crystal, space group, experiment, theory, remark, result
NaBr3, P-1, -, hybrid DFT (HSE06), -, density 3.032 g/cm³; mean distance to the nearest neighbour 2.631 Å; lattice constant a 5.886 Å; lattice constant c 7.606 Å; mean distance from the Na site to its 8 nearest neighbours 3.310 Å
hexagonal BaNiIn, "P63/mmc, No. 194", -, DFT (r2SCAN), -, density 5.961 g/cm³; mean distance to the nearest neighbour 2.926 Å; lattice constant a 4.497 Å; lattice constant c 9.889 Å; mean distance from the In site to its 3 nearest neighbours 2.596 Å
Ag2CaSnS4, I-42m, -, DFT (r2SCAN), -, density 4.072 g/cm³; mean distance to the nearest neighbour 2.488 Å; lattice constant a 6.158 Å; lattice constant c 10.81 Å; mean distance from the Ca site to its 4 nearest neighbours 2.753 Å
monoclinic Ga2Al2Te5S, "Cm, No. 8", -, r²SCAN+D3(BJ), -, density 5.082 g/cm³; mean distance to the nearest neighbour 2.530 Å; lattice constant a 21.28 Å; lattice constant b 4.020 Å; lattice constant c 6.599 Å; β of the conventional cell 91.68 °
PdAuIn2, Fm-3m, -, DFT (r2SCAN), -, density 11.86 g/cm³; mean distance to the nearest neighbour 2.894 Å; lattice constant a 6.683 Å; mean distance from the Au site to its 8 nearest neighbours 2.894 Å
hexagonal VNb4N5, "P-6m2, No. 187", -, DFT (PBEsol), -, density 7.994 g/cm³; mean distance to the nearest neighbour 2.176 Å; lattice constant a 2.900 Å; lattice constant c 14.05 Å; mean distance from the V site to its 6 nearest neighbours 2.111 Å
VTaC, R3m, -, DFT (r2SCAN), -, density 10.82 g/cm³; mean distance to the nearest neighbour 2.070 Å; lattice constant a 3.041 Å; lattice constant c 14.03 Å; mean distance from the V site to its 3 nearest neighbours 2.016 Å
tetragonal Au2InAlSe4, "I-4, No. 82", -, DFT (r2SCAN), -, density 6.826 g/cm³; mean distance to the nearest neighbour 2.489 Å; lattice constant a 5.979 Å; lattice constant c 11.59 Å; mean distance from the Au site to its 4 nearest neighbours 2.617 Å
monoclinic Nb6C3N2, "C2/m, No. 12", -, DFT (r2SCAN), -, density 7.845 g/cm³; mean distance to the nearest neighbour 2.158 Å; lattice constant a 5.454 Å; lattice constant b 9.484 Å; lattice constant c 5.411 Å; β of the conventional cell 109.9 °
triclinic InGaAl2AsPSb2, "P1, No. 1", -, hybrid DFT (HSE06), -, density 4.597 g/cm³; mean distance to the nearest neighbour 2.511 Å; lattice constant a 5.948 Å; lattice constant b 5.968 Å; lattice constant c 5.982 Å; mean distance from P to its 4 nearest neighbours 2.477 Å
In4BP5, I-4m2, -, DFT (r2SCAN), -, density 4.596 g/cm³; mean distance to the nearest neighbour 2.423 Å; lattice constant a 3.936 Å; lattice constant c 29.16 Å; mean distance from the In site to its 4 nearest neighbours 2.517 Å
Zr3IrAu2Zn3, P-62m, -, DFT (r2SCAN), -, density 11.10 g/cm³; mean distance to the nearest neighbour 2.710 Å; lattice constant a 7.506 Å; lattice constant c 3.236 Å; mean distance from the Au site to its 9 nearest neighbours 2.823 Å
rhombohedral Mn4HgSTe4, "R3m, No. 160", -, hybrid DFT (HSE06), not the ground state, density 5.117 g/cm³; mean distance to the nearest neighbour 2.683 Å; lattice constant a 4.457 Å; lattice constant c 54.49 Å; mean distance from the Mn site to its 4 nearest neighbours 2.715 Å
tetragonal KRb2CuO2, "I4/mmm, No. 139", -, DFT (r2SCAN), -, density 3.573 g/cm³; mean distance to the nearest neighbour 2.279 Å; lattice constant a 5.721 Å; lattice constant c 8.678 Å; mean distance from the Rb site to its 4 nearest neighbours 2.887 Å
tetragonal PtCoSi, "P4/nmm, No. 129", -, DFT (r2SCAN), -, density 12.43 g/cm³; mean distance to the nearest neighbour 2.295 Å; lattice constant a 3.575 Å; lattice constant c 5.900 Å; mean distance from the Co site to its 12 nearest neighbours 2.528 Å
monoclinic Ge3CO8, "C2, No. 5", -, DFT (PBEsol), -, density 3.257 g/cm³; mean distance to the nearest neighbour 1.603 Å; lattice constant a 7.134 Å; lattice constant b 11.54 Å; lattice constant c 4.730 Å; β of the conventional cell 110.4 °
tetragonal NbTiGe, "I4/mmm, No. 139", -, DFT (r2SCAN), -, density 7.218 g/cm³; mean distance to the nearest neighbour 2.652 Å; lattice constant a 3.668 Å; lattice constant c 14.60 Å; mean distance from the Nb site to its 5 nearest neighbours 2.688 Å
tetragonal Ca2CrO4, "I4/mmm, No. 139", -, DFT (PBEsol), -, density 4.084 g/cm³; mean distance to the nearest neighbour 1.983 Å; lattice constant a 3.664 Å; lattice constant c 11.88 Å; mean distance from the Ca site to its 9 nearest neighbours 2.530 Å
orthorhombic TaNb3V4Al4, "Pmm2, No. 25", -, DFT (r2SCAN), -, density 6.880 g/cm³; mean distance to the nearest neighbour 2.649 Å; lattice constant a 4.932 Å; lattice constant b 5.132 Å; lattice constant c 7.355 Å; mean distance from Ta to its 16 nearest neighbours 3.013 Å
orthorhombic MnIr2, "Cmmm, No. 65", -, DFT (r2SCAN), -, density 17.50 g/cm³; mean distance to the nearest neighbour 2.661 Å; lattice constant a 3.830 Å; lattice constant b 11.62 Å; lattice constant c 3.749 Å; mean distance from the Mn site to its 12 nearest neighbours 2.708 Å
InGa3N4, Pmm2, -, DFT (r2SCAN), -, density 6.398 g/cm³; mean distance to the nearest neighbour 1.972 Å; lattice constant a 3.256 Å; lattice constant b 6.553 Å; lattice constant c 4.622 Å; mean distance from the N site to its 4 nearest neighbours 2.004 Å
V8Pd, I4/mmm, -, DFT (r2SCAN), -, density 7.089 g/cm³; mean distance to the nearest neighbour 2.547 Å; lattice constant a 8.890 Å; lattice constant c 3.046 Å; mean distance from the Pd site to its 14 nearest neighbours 2.794 Å
monoclinic KLaSn2O6, "C2/m, No. 12", -, DFT (r2SCAN), -, density 4.534 g/cm³; mean distance to the nearest neighbour 2.089 Å; lattice constant a 11.79 Å; lattice constant b 5.661 Å; lattice constant c 6.045 Å; β of the conventional cell 111.8 °
Cu2Te, P43212, Cu2Te (phase not stated): density = 7.27 g/cm³, DFT (PBEsol), -, density 7.694 g/cm³; mean distance to the nearest neighbour 2.523 Å; lattice constant a 4.517 Å; lattice constant c 10.78 Å; mean distance from the Te site to its 6 nearest neighbours 2.567 Å